Calculated properties

With LDA on r2SCAN+rVV10 geometries, we obtain for a substrate-free HfO2 film with a thickness of 4 cation layers, cut parallel to the (111) plane of the polar Pca21 crystal (Ps along c, 1 × (OH⁻ on the + face, H⁺ on the − face) adsorbed per cell of area 45 Å²) (remark: not checked against measurements; sensitive to the arrangement of H) a vacuum level offset ΔE_vac (positive polar face minus negative polar face) of 0.40 eV.